Simulation summary

r²SCAN+rVV10 run on clean Cu(111) surface, O atom (bonded to C and Ti, and to Cu of the surface; one of 2 alike) of intact adsorbed Ti(OMe)4, adsorbed at a surface density of 1.14 × 10¹⁴ per cm² finished: bond length O-C = 1.42 Å, bond length O-Ti = 1.86 Å, bond length O-Cu (to the surface) = 2.11 Å, height above the adsorbate-free surface's top heavy atom = 2.2 Å
r²SCAN+rVV10 run on bare Mo(110), O atom (bonded to C and Ru, and to Mo of the surface; one of 3 alike) of intact adsorbed Ru(acac)3, coverage 0.65 per nm² (remark: partly dissociated, with a bond stretched by over 18%; at best metastable, as a reacted form is lower) finished: bond length O-C = 1.41 Å, bond length O-Ru = 2.06 Å, bond length O-Mo (to the surface) = 2.08 Å, height above the adsorbate-free surface's top heavy atom = 1.9 Å